{"formula": "GdAlO3 (gadolinium aluminate)", "sg": "R-3c", "xc": "r2SCAN+SOC", "orbital moment per Gd atom (M ∥ c) [μB]": 0.014, "Gd orbital moment for magnetization along the a axis [μB]": 0.015}
{"formula": "BaAgVS4", "sg": "P21/m", "xc": "HSE06+SOC", "Seebeck coefficient α at 900 K without doping [uV/K]": 343}
{"formula": "Rb4OsN3", "sg": "P-1", "xc": "r2SCAN+rVV10 shifted to the HSE06 gap", "lowest photon energy with direct absorption coefficient α_dir ≥ 10 μm⁻¹ [eV]": 3.92}
{"formula": "Ti4MnSb2", "sg": "I4/mcm", "xc": "r2SCAN+SOC", "magnetic anisotropy constant K [MJ/m³]": -0.066, "magnetocrystalline anisotropy energy [meV per magnetic atom]": -0.055}
{"formula": "ZrCo5", "sg": "P6/mmm", "xc": "r2SCAN+SOC", "orbital moment per Zr atom (M ∥ c) [μB]": -0.025, "Zr orbital moment for magnetization along the a axis [μB]": -0.028}
{"formula": "Rb (rubidium)", "sg": "Im-3m", "xc": "HSE06+D3", "elastic tensor component C33 [GPa]": 3.7, "elastic tensor component C44 [GPa]": 2.3, "elastic tensor component C66 [GPa]": 2.3, "experiment": "C44 = 1.71 GPa (cubic, single crystal, 170 K)"}
{"formula": "Sm3SbO3", "sg": "C2/m", "xc": "DFT (r2SCAN)", "electron polaron mass [mₑ]": 2.2}
{"formula": "HfTe5", "sg": "Cmcm", "xc": "HSE06+SOC", "undoped electrical conductivity over relaxation time along the a axis at 600 K [×10¹⁸ per Ω m s]": 10, "undoped electrical conductivity over relaxation time along the a axis at 900 K [×10¹⁸ per Ω m s]": 25, "σ_c/τ (undoped, 600 K) [×10¹⁸ per Ω m s]": 6.3, "σ_c/τ (undoped, 900 K) [×10¹⁸ per Ω m s]": 17}